When Be3ZnSe4 (P-43m) is calculated with GFN1-xTB (tight binding), the atomic volume is 18.7 Å³/atom.